Relaxed structures from a DFT study of interstitial H in amorphous In-Mg oxide (In:Mg = 5:1)

They can include metastable forms and reference structures, such as a clean host or a free molecule. Learned potentials proposed many of the starting structures, and made any amorphous part.

A periodic cell (HIn50Mg10O85, charge -1), relaxed in r2SCAN:
146
Lattice="12.3661 0 0 0 12.3661 0 0 0 12.3661" pbc="T T T"
In 11.586 4.093 0.109
In 6.745 11.313 0.225
O 4.302 3.058 0.434
In 5.027 5.285 0.537
O 11.751 6.15 0.466
O 11.218 12.116 0.631
O 9.634 3.483 0.809
O 2.04 1.183 0.885
Mg 9.407 1.219 1.119
In 10.993 8.043 1.054
In 2.321 3.308 1.204
O 8.642 11.613 1.172
O 3.742 8.659 1.298
In 1.695 9.425 1.274
O 6.727 4.226 1.4
O 8.959 8.392 1.635
In 5.881 2.167 1.748
O 1.562 7.006 1.741
Mg 6.924 7.983 1.783
O 6.53 9.919 1.794
O 0.304 3.744 1.897
O 4.626 0.362 2.058
O 3.421 4.997 2.087
O 12.105 9.663 2.116
In 4.589 10.385 2.228
O 5.576 6.643 2.265
O 7.837 1.743 2.373
O 2.554 10.836 2.589
In 11.505 11.625 2.635
In 0.218 5.706 2.738
In 3.453 7.109 2.692
In 8.322 10.254 2.823
In 2.608 0.568 2.897
O 10.396 1.679 2.95
In 9.347 3.61 2.999
O 11.3 7.261 3.07
O 8.57 5.565 3.216
O 2.341 2.626 3.293
In 6.531 5.223 3.402
O 0.523 0.491 3.5
In 12.323 2.517 3.579
O 5.396 3.358 3.648
O 9.838 11.307 3.79
O 2.015 8.385 3.87
O 7.557 8.526 3.939
O 11.197 4.366 4.031
In 9.371 7.396 3.969
Mg 12.301 8.893 4.03
In 3.376 4.235 4.128
In 8.65 0.783 4.15
O 4.73 10.069 4.327
O 7.108 11.561 4.325
O 1.493 5.316 4.482
Mg 2.653 10.175 4.597
O 4.027 6.342 4.654
O 8.373 2.983 4.838
O 10.504 8.919 4.934
O 3.034 12.325 4.897
O 0.692 10.55 5.105
In 5.085 12.089 5.129
Mg 1.081 0.215 5.422
In 6.534 9.618 5.47
O 0.567 2.405 5.627
In 6.181 3.109 5.632
O 6.697 5.207 5.564
In 2.284 7.263 5.576
In 12.29 4.838 5.844
Mg 9.886 10.58 5.827
O 9.491 0.245 6.049
O 4.159 3.956 6.146
O 9.269 6.715 6.061
O 6.181 1.164 6.222
O 0.211 7.097 6.197
In 8.812 4.624 6.3
O 2.754 9.225 6.469
In 4.96 6.083 6.557
Mg 10.823 7.958 6.599
O 5.881 8.029 6.807
O 8.214 9.687 6.856
O 10.706 4.007 6.993
O 5.321 11.057 6.979
In 0.944 10.181 7.179
O 0.402 0.022 7.289
In 8.316 1.236 7.342
In 11.771 2.159 7.299
O 7.586 3.18 7.393
O 11.119 9.962 7.416
In 2.737 3.253 7.517
O 3.046 6.713 7.521
In 7.839 7.556 7.498
O 1.098 4.704 7.607
O 3.453 1.326 7.681
Mg 5.307 0.65 7.975
In 4.26 9.51 7.981
In 0.871 6.867 8.22
O 8.274 5.598 8.291
O 10.271 1.323 8.496
O 5.469 5.748 8.547
O 11.068 7.088 8.527
Mg 11.249 11.86 8.552
O 0.938 2.339 8.75
O 2.639 10.837 8.686
O 7.288 0.112 8.796
In 1.975 0.46 8.918
O 0.652 8.9 8.932
In 7.826 10.394 8.946
H 6.077 9.728 9.037
In 6.789 4.244 9.097
O 5.792 2.252 9.32
O 8.667 8.329 9.297
In 10.866 9.026 9.433
O 3.231 4.076 9.466
In 9.919 5.707 9.537
In 3.73 6.298 9.604
O 9.899 10.938 9.609
In 1.047 4.084 9.873
O 3.781 8.535 9.899
O 1.528 6.183 10.008
O 0.294 11.914 10.012
O 11.241 4.276 10.226
O 8.422 3.281 10.321
In 10.34 2.26 10.351
In 1.938 9.764 10.385
In 7.321 1.38 10.512
O 3.187 1.099 10.611
In 4.364 2.847 10.712
O 6.044 4.45 11.119
O 7.816 10.297 11.154
O 8.967 6.126 11.345
In 8.269 8.151 11.429
O 9.138 0.884 11.451
O 11.958 2.168 11.61
O 10.362 8.973 11.575
O 3.762 6.479 11.742
In 9.777 11.129 11.73
Mg 4.665 8.486 11.831
In 0.568 0.339 11.931
O 1.428 4.319 11.93
O 1.043 8.536 11.85
O 6.104 0.948 12.149
In 8.024 4.455 12.132
In 1.531 6.5 12.096
O 2.001 11.059 12.094
O 6.451 7.684 12.22
O 4.794 10.659 12.211
In 3.702 0.056 12.31

A periodic cell (HIn50Mg10O85, charge -1), relaxed in HSE06:
146
Lattice="12.3661 0 0 0 12.3661 0 0 0 12.3661" pbc="T T T"
In 11.581 4.101 0.121
In 6.735 11.293 0.214
O 4.296 3.058 0.421
In 5.014 5.253 0.538
O 11.751 6.161 0.454
O 11.22 12.071 0.632
O 9.626 3.526 0.824
O 2.028 1.181 0.873
Mg 9.377 1.208 1.129
In 10.969 8.027 1.071
In 2.316 3.302 1.201
O 8.628 11.592 1.162
O 3.745 8.655 1.322
In 1.705 9.425 1.267
O 6.72 4.214 1.384
In 5.879 2.154 1.738
O 1.577 6.976 1.742
O 8.977 8.386 1.731
Mg 6.928 7.991 1.775
O 6.521 9.927 1.802
O 0.309 3.752 1.901
O 4.601 0.37 2.031
O 3.428 4.982 2.088
O 12.118 9.64 2.107
O 5.586 6.631 2.25
In 4.587 10.385 2.24
O 7.817 1.721 2.379
O 2.558 10.834 2.579
In 11.505 11.59 2.63
In 3.457 7.095 2.693
In 0.232 5.703 2.75
In 8.3 10.268 2.84
In 2.598 0.565 2.891
O 10.377 1.7 2.944
In 9.363 3.627 3.01
O 11.308 7.243 3.077
O 8.568 5.566 3.232
O 2.343 2.621 3.28
In 6.537 5.212 3.384
O 0.507 0.48 3.475
In 12.309 2.506 3.566
O 5.401 3.365 3.641
O 9.834 11.314 3.776
O 2.019 8.374 3.881
O 11.214 4.36 4.028
In 9.364 7.416 3.953
O 7.554 8.555 3.968
Mg 12.308 8.882 4.025
In 8.643 0.787 4.147
In 3.375 4.226 4.124
O 4.727 10.089 4.337
O 7.095 11.573 4.335
O 1.496 5.306 4.486
Mg 2.646 10.174 4.598
O 4.015 6.342 4.655
O 8.373 2.997 4.831
O 10.512 8.917 4.933
O 3.03 12.333 4.884
O 0.694 10.546 5.108
In 5.071 12.093 5.151
Mg 1.065 0.214 5.412
O 6.688 5.2 5.55
In 6.527 9.627 5.48
O 0.525 2.366 5.607
In 6.184 3.117 5.618
In 2.288 7.266 5.584
In 12.3 4.833 5.84
Mg 9.88 10.575 5.826
O 9.456 0.245 6.04
O 4.152 3.953 6.133
O 9.267 6.718 6.054
O 6.154 1.184 6.217
O 0.223 7.079 6.216
In 8.811 4.628 6.297
In 4.968 6.086 6.546
O 2.743 9.228 6.487
Mg 10.835 7.951 6.59
O 5.904 8.017 6.802
O 8.207 9.702 6.854
O 10.712 4.013 6.97
O 5.309 11.066 6.992
In 0.936 10.19 7.181
O 0.417 0.013 7.295
In 8.328 1.253 7.342
In 11.793 2.182 7.315
O 7.592 3.185 7.387
O 11.122 9.956 7.416
In 2.768 3.276 7.541
O 3.045 6.708 7.519
In 7.857 7.566 7.474
O 1.108 4.688 7.6
O 3.453 1.348 7.706
Mg 5.313 0.684 7.979
In 4.243 9.537 7.988
In 0.875 6.871 8.228
O 8.278 5.605 8.291
O 10.288 1.344 8.493
O 5.446 5.706 8.53
O 11.073 7.088 8.544
Mg 11.264 11.878 8.568
O 2.629 10.841 8.705
O 7.313 0.131 8.791
O 0.944 2.348 8.764
In 1.982 0.469 8.929
O 0.646 8.908 8.94
In 7.829 10.412 8.928
H 6.09 9.735 9.025
In 6.799 4.246 9.098
O 5.81 2.259 9.333
O 8.669 8.347 9.267
In 10.861 9.028 9.425
O 3.23 4.071 9.488
In 9.924 5.699 9.532
In 3.739 6.297 9.6
O 9.921 10.933 9.618
In 1.048 4.092 9.875
O 3.794 8.536 9.89
O 1.54 6.179 10.003
O 0.296 11.982 10.017
O 11.239 4.272 10.226
O 8.424 3.27 10.33
In 10.341 2.256 10.359
In 1.958 9.746 10.384
In 7.33 1.376 10.519
O 3.229 1.079 10.609
In 4.373 2.835 10.708
O 6.056 4.456 11.115
O 7.813 10.312 11.131
O 8.942 6.127 11.313
In 8.255 8.153 11.362
O 9.144 0.882 11.454
O 10.332 8.956 11.585
O 11.916 2.17 11.653
O 3.779 6.468 11.735
In 9.763 11.123 11.732
O 1.104 8.522 11.849
Mg 4.666 8.477 11.847
In 0.545 0.345 11.944
O 1.418 4.318 11.931
In 8.021 4.458 12.127
In 1.537 6.49 12.098
O 1.98 11.056 12.08
O 6.136 0.935 12.152
O 6.475 7.734 12.213
O 4.782 10.656 12.229
In 3.676 0.036 12.312

A periodic cell (HIn50Mg10O85, charge -1), relaxed in r2SCAN:
146
Lattice="12.3661 0 0 0 12.3661 0 0 0 12.3661" pbc="T T T"
In 11.609 4.098 0.101
In 6.716 11.276 0.155
O 4.331 3.059 0.445
O 11.769 6.157 0.449
In 5.031 5.261 0.532
O 11.242 12.092 0.655
O 9.655 3.503 0.797
O 2.049 1.177 0.884
Mg 9.409 1.193 1.139
In 10.952 8.003 1.079
O 8.613 11.571 1.141
In 2.334 3.286 1.189
In 1.709 9.404 1.245
O 3.782 8.713 1.298
O 6.758 4.238 1.38
O 1.576 7.034 1.7
O 8.959 8.391 1.742
In 5.881 2.135 1.78
Mg 6.918 8.019 1.757
O 6.497 9.948 1.778
O 4.58 0.279 1.887
O 0.331 3.761 1.886
O 3.404 5.018 2.055
O 12.11 9.606 2.072
O 5.58 6.665 2.219
In 4.587 10.419 2.314
O 7.839 1.721 2.376
O 2.524 10.835 2.58
In 11.577 11.556 2.649
In 0.246 5.715 2.721
In 3.469 7.128 2.656
In 2.648 0.569 2.936
O 10.381 1.709 2.944
In 8.29 10.279 2.86
In 9.331 3.61 2.986
O 11.297 7.232 3.084
O 8.586 5.566 3.239
O 2.372 2.627 3.284
O 0.525 0.518 3.448
In 6.546 5.285 3.4
In 12.306 2.523 3.545
O 5.427 3.486 3.604
O 1.999 8.384 3.835
O 9.88 11.317 3.76
O 11.204 4.369 4.02
In 9.336 7.425 3.955
O 7.494 8.531 3.978
Mg 12.268 8.851 4.008
H 5.107 1.244 4.126
In 3.403 4.246 4.097
In 8.68 0.775 4.166
O 4.707 10.171 4.407
O 7.222 11.507 4.375
O 1.509 5.321 4.467
O 4.045 6.365 4.631
Mg 2.564 10.207 4.567
O 8.362 2.963 4.834
O 10.477 8.912 4.934
O 0.537 10.542 5.039
O 2.859 12.232 4.96
In 4.973 12.214 5.238
Mg 0.971 0.212 5.383
In 2.263 7.234 5.523
In 6.532 9.717 5.495
O 0.511 2.402 5.602
In 6.18 3.018 5.567
O 6.702 5.189 5.567
In 12.293 4.822 5.826
Mg 9.95 10.618 5.782
O 9.571 0.281 6.068
O 4.18 3.945 6.115
O 9.25 6.734 6.061
O 0.194 7.085 6.184
In 8.794 4.637 6.281
O 6.32 1.14 6.413
O 2.629 9.227 6.381
In 4.981 6.08 6.529
Mg 10.809 7.957 6.604
O 5.856 8.094 6.859
O 8.222 9.743 6.881
O 10.702 4.05 7.021
In 0.879 10.193 7.128
O 5.324 11.018 7.096
O 0.402 0.009 7.275
In 8.32 1.256 7.333
In 11.748 2.172 7.291
O 7.63 3.218 7.397
O 11.093 9.946 7.441
In 2.784 3.238 7.499
O 3.087 6.796 7.492
In 7.829 7.566 7.467
O 1.153 4.716 7.565
O 3.528 1.312 7.657
In 4.125 9.426 7.836
Mg 5.363 0.625 8.079
In 0.901 6.856 8.189
O 8.271 5.638 8.3
O 10.296 1.315 8.523
O 5.483 5.737 8.515
O 11.086 7.086 8.549
O 2.632 10.823 8.624
Mg 11.331 11.897 8.592
O 0.98 2.344 8.69
O 7.379 0.07 8.851
In 2.026 0.462 8.878
O 0.702 8.893 8.904
In 8.163 10.493 8.889
In 6.81 4.238 9.079
O 8.642 8.401 9.238
O 5.855 2.222 9.347
O 3.276 4.055 9.454
In 9.949 5.634 9.485
In 10.986 8.988 9.491
In 3.775 6.298 9.589
O 10.094 10.925 9.706
O 3.893 8.552 9.808
In 1.098 4.069 9.854
O 1.581 6.173 9.972
O 0.384 11.955 10.009
O 11.296 4.26 10.209
O 8.468 3.291 10.32
In 10.375 2.254 10.373
In 2.008 9.785 10.351
In 7.383 1.383 10.548
O 3.24 1.084 10.579
In 4.413 2.829 10.721
O 7.809 10.317 11.025
O 6.053 4.457 11.093
O 8.986 6.128 11.286
In 8.263 8.139 11.33
O 9.195 0.87 11.469
O 11.995 2.172 11.62
O 10.333 8.929 11.594
O 3.8 6.509 11.723
O 1.115 8.532 11.775
Mg 4.694 8.528 11.81
In 9.795 11.101 11.792
O 1.457 4.323 11.912
In 0.587 0.338 11.95
O 4.822 10.625 11.974
In 8.041 4.47 12.119
In 1.56 6.497 12.064
O 2.006 11.04 12.087
O 6.16 0.955 12.159
O 6.485 7.735 12.191
In 3.703 0.003 12.272

A periodic cell (HIn50Mg10O85, charge -1), relaxed in HSE06:
146
Lattice="12.3661 0 0 0 12.3661 0 0 0 12.3661" pbc="T T T"
In 11.605 4.109 0.113
In 6.712 11.256 0.146
O 4.328 3.053 0.432
O 11.775 6.169 0.436
In 5.024 5.237 0.531
O 11.251 12.056 0.649
O 9.65 3.553 0.818
O 2.042 1.177 0.872
Mg 9.382 1.179 1.148
In 10.94 7.994 1.086
O 8.61 11.549 1.126
In 2.333 3.28 1.186
In 1.727 9.402 1.241
O 3.793 8.712 1.329
O 6.749 4.224 1.368
O 1.596 7.005 1.704
In 5.882 2.115 1.768
Mg 6.915 8.029 1.758
O 8.967 8.39 1.771
O 6.491 9.962 1.788
O 4.559 0.279 1.872
O 0.338 3.771 1.888
O 3.418 5.001 2.057
O 12.128 9.585 2.06
O 5.593 6.648 2.212
In 4.59 10.427 2.336
O 7.822 1.694 2.381
O 2.53 10.832 2.574
In 11.585 11.529 2.635
In 0.258 5.716 2.729
In 3.477 7.113 2.659
In 2.636 0.565 2.933
O 10.366 1.726 2.938
In 8.287 10.286 2.86
In 9.351 3.624 3.002
O 11.295 7.218 3.08
O 2.374 2.621 3.27
O 8.579 5.563 3.255
O 0.512 0.511 3.425
In 6.548 5.259 3.382
In 12.297 2.515 3.532
O 5.428 3.469 3.603
O 9.893 11.318 3.741
O 2.001 8.372 3.845
O 11.223 4.366 4.013
In 9.328 7.428 3.951
O 7.501 8.55 3.986
Mg 12.266 8.842 4.001
H 5.09 1.206 4.12
In 3.402 4.234 4.094
In 8.683 0.771 4.16
O 4.71 10.193 4.421
O 7.252 11.495 4.378
O 1.512 5.315 4.468
O 4.033 6.361 4.632
Mg 2.546 10.205 4.569
O 8.363 2.972 4.832
O 10.476 8.901 4.929
O 0.528 10.532 5.04
O 2.832 12.232 4.953
In 4.931 12.22 5.268
Mg 0.945 0.209 5.375
In 2.263 7.234 5.527
In 6.539 9.731 5.491
O 0.472 2.365 5.585
In 6.183 3.027 5.559
O 6.69 5.178 5.556
In 12.301 4.824 5.818
Mg 9.941 10.61 5.773
O 9.539 0.273 6.062
O 4.169 3.941 6.104
O 9.236 6.737 6.064
O 0.201 7.07 6.199
In 8.788 4.641 6.289
O 6.304 1.163 6.413
O 2.614 9.23 6.397
In 4.985 6.085 6.519
Mg 10.814 7.948 6.596
O 5.871 8.091 6.853
O 8.208 9.754 6.892
O 10.707 4.056 6.985
In 0.864 10.198 7.128
O 5.306 11.034 7.102
In 8.313 1.266 7.32
In 11.766 2.205 7.304
O 0.411 12.36 7.281
O 7.641 3.224 7.405
O 11.09 9.923 7.433
In 2.806 3.26 7.521
O 3.079 6.783 7.482
In 7.837 7.58 7.463
O 1.153 4.705 7.559
O 3.524 1.331 7.674
In 4.112 9.456 7.835
Mg 5.364 0.659 8.085
In 0.901 6.859 8.195
O 8.273 5.648 8.311
O 10.313 1.345 8.518
O 5.46 5.702 8.499
O 11.089 7.085 8.565
O 2.621 10.827 8.644
Mg 11.345 11.933 8.611
O 0.989 2.356 8.698
O 7.404 0.086 8.845
In 2.031 0.469 8.886
O 0.694 8.9 8.915
In 8.185 10.512 8.883
In 6.817 4.243 9.086
O 8.64 8.417 9.229
O 5.869 2.228 9.363
O 3.272 4.05 9.472
In 9.947 5.649 9.501
In 10.979 8.992 9.475
In 3.78 6.302 9.582
O 10.112 10.927 9.702
O 3.901 8.552 9.787
In 1.094 4.079 9.855
O 1.592 6.171 9.966
O 0.381 12.03 10.016
O 11.288 4.265 10.208
O 8.465 3.282 10.341
In 2.031 9.765 10.349
In 10.372 2.259 10.377
O 3.28 1.065 10.575
In 7.391 1.378 10.553
In 4.415 2.821 10.718
O 7.816 10.336 11.005
O 6.063 4.463 11.092
O 8.964 6.134 11.279
In 8.263 8.151 11.306
O 9.203 0.871 11.469
O 10.326 8.927 11.592
O 11.955 2.181 11.656
O 3.818 6.499 11.715
O 1.19 8.515 11.781
Mg 4.698 8.526 11.828
In 9.793 11.103 11.786
O 1.451 4.321 11.911
In 0.571 0.352 11.959
O 4.816 10.619 11.978
In 8.04 4.473 12.121
In 1.573 6.484 12.068
O 1.989 11.037 12.071
O 6.192 0.936 12.164
O 6.505 7.786 12.191
In 3.683 12.346 12.27
